Calculated properties

1. triclinic H3Se2 [P1]: PET-OMAD-S+D3(BJ) (machine-learned potential) lowest optical-branch frequency at the BZ center (negative for an imaginary mode) 59.13 cm^-1